Relaxed structures from a DFT study of the reaction SiHCl3* → SiCl3* + H* on Si-terminated Mo3Si(110) precovered with 5.9 I per nm²

They can include metastable forms and reference structures, such as a clean host or a free molecule. Learned potentials proposed many of the starting structures, and made any amorphous part.

A slab (I8Mo48Si24), relaxed in rev-vdW-DF2 with the first 32 atoms held:
80
Lattice="11.9807 0 0 -3.9936 11.2955 0 0 0 27.5" pbc="T T F"
Si 5.99 0 6
Si 9.984 1.412 6
Si 1.997 2.824 6
Si 5.99 4.236 6
Si -1.997 5.648 6
Si 1.997 7.06 6
Si 5.99 8.472 6
Si -1.997 9.884 6
Mo 0.499 0.706 6.865
Mo 3.494 0.706 6.865
Mo -0.499 3.53 6.865
Mo 8.486 3.53 6.865
Mo 4.493 6.354 6.865
Mo 7.488 6.354 6.865
Mo 0.499 9.178 6.865
Mo 3.494 9.178 6.865
Mo 7.987 0.706 7.729
Mo 5.99 2.118 7.729
Mo 3.994 3.53 7.729
Mo 1.997 4.942 7.729
Mo 0 6.354 7.729
Mo -1.997 7.766 7.729
Mo 7.987 9.178 7.729
Mo 5.99 10.589 7.729
Mo 1.498 2.118 8.594
Mo 10.483 2.118 8.594
Mo 6.489 4.942 8.594
Mo 9.485 4.942 8.594
Mo 2.496 7.766 8.594
Mo 5.491 7.766 8.594
Mo -1.498 10.589 8.594
Mo 1.498 10.589 8.594
Si 3.99 1.41 9.431
Si 0.001 4.224 9.44
Si 3.992 5.636 9.431
Si 7.981 7.064 9.424
Si -0.003 8.485 9.45
Si 4 9.879 9.435
Si -3.993 11.293 9.443
Si 7.986 2.804 9.46
Mo 9.444 0.622 10.322
Mo 5.447 3.442 10.311
Mo 2.553 3.602 10.328
Mo 1.438 6.278 10.311
Mo -1.448 6.444 10.306
Mo -2.57 9.1 10.338
Mo 6.571 9.269 10.347
Mo 6.535 0.77 10.35
Mo 1.987 0.694 11.122
Mo 9.991 3.551 11.124
Mo 7.982 4.935 11.116
Mo 5.985 6.345 11.111
Mo 3.977 7.752 11.096
Mo 1.993 9.187 11.149
Mo 0.019 10.6 11.127
Mo -0.007 2.114 11.16
Mo 4.396 1.949 12.082
Mo 7.554 2.26 12.145
Mo 0.44 4.88 12.107
Mo 3.582 5.114 12.105
Mo 8.333 7.567 12.111
Mo -0.379 7.852 12.107
Mo 4.355 10.443 12.065
Mo 7.64 10.793 12.259
Si 9.961 1.376 12.696
Si 1.972 2.909 12.701
Si 5.972 4.156 12.698
Si -1.938 5.675 12.701
Si 1.957 6.995 12.69
Si 6.035 8.472 12.68
Si -2.005 9.879 12.672
Si 6.036 0.074 12.874
I 3.208 1.826 14.706
I -0.766 8.903 14.736
I 4.618 9.266 14.693
I 8.815 2.346 14.812
I 4.693 5.244 14.788
I 8.484 6.466 14.775
I 7.884 11.001 15.008
I 1.939 11.215 15.592
